Computed values

At the r²SCAN level, SnZnTi6 [Pm-3] shows a shear modulus G of 62 GPa and an elastic modulus (E) of 157 GPa.